DFT results

* rhombohedral magnesium aluminum oxide (MgAl2O4) (R3m): DFT-LDA (remark: doubtful: it includes the strain energy of another functional's geometry) formation energy -3.28 eV per atom; vs experimental value: MgAl2O4 (spinel, Fd-3m): formation enthalpy -549.5 kcal/mol (298.15 K, activity-corrected Al-Mg melt equilibrium)
* Na2CaZnF6 (P4/mmm): DFT-LDA (remark: doubtful: it includes the strain energy of another functional's geometry) formation energy -2.98 eV per atom
* cubic ordered Zr0.5Hf0.5Fe2 (F-43m): DFT (PBEsol) formation energy -0.34 eV per atom
* orthorhombic ordered In0.5Ga0.25Al0.25Sb (Pmm2): PET-MAD-S 1.6 (machine-learned potential) formation energy -0.23 eV per atom
* Zr2MoN3 (Immm): DFT (PBEsol) formation energy -1.43 eV per atom
* rhombohedral GaY3O6 (R3): r2SCAN meta-GGA (remark: doubtful: it includes the strain energy of another functional's geometry) formation energy -3.38 eV per atom
* monoclinic ordered Hf0.125Zr0.5Ti0.375Si (Pm): MACE-MPA-0 (machine-learned potential) formation energy -0.85 eV per atom
* tetragonal BiCdBaF (P4/nmm): DFT (PBE) formation energy -1.74 eV per atom
* AgAsS2 (R-3): PET-MAD-S 1.6 (machine-learned potential) formation energy -0.20 eV per atom
* trigonal Ga2BiN3 (P3m1): DFT (PBEsol) (remark: doubtful: it includes the strain energy of another functional's geometry) formation energy 0.01 eV per atom
* rhombohedral PdPtK4F12 (R-3m): DFT (PBEsol) (remark: doubtful: it includes the strain energy of another functional's geometry) formation energy -2.12 eV per atom
* trigonal Co8WTaTi2 (P3m1): DFT-LDA (remark: doubtful: it includes the strain energy of another functional's geometry) formation energy -0.25 eV per atom
* Pb2TiSnO6 (P4/mmm): SevenNet-l3i5+D3(BJ) (machine-learned potential) formation energy -1.90 eV per atom
* Mn5Ga3B (P63/mcm): DFT (PBE) formation energy -0.12 eV per atom
* GeSi15 (Amm2): DFT (PBEsol) formation energy 0.01 eV per atom
* trigonal Ta5TiHf4Si6 (P3): DFT-LDA (remark: doubtful: it includes the strain energy of another functional's geometry) formation energy -0.67 eV per atom
* rhombohedral Sn2SiC (R3m): MACE-MPA-0 (machine-learned potential) formation energy 0.49 eV per atom
* rhombohedral lithium bismuthate (LiBiO3) (R3c): DFT (PBEsol) formation energy -1.31 eV per atom
* rhombohedral ordered AlP0.5Sb0.5 (R3m): r2SCAN+D3(BJ) (remark: doubtful: it includes the strain energy of another functional's geometry) formation energy -0.38 eV per atom
* rhombohedral PbSi4C5 (R3m): PBE+D3 formation energy 0.27 eV per atom
* CuZr (Pm-3m): DFT-LDA formation energy -0.13 eV per atom
* NbZr2TiO8 (I-4): SevenNet-0 (machine-learned potential) formation energy -3.02 eV per atom
* orthorhombic InBa2SbS5 (Cmc21): DFT (PBEsol) formation energy -1.27 eV per atom
* In2NP (P-6m2): rev-vdW-DF2 formation energy 0.69 eV per atom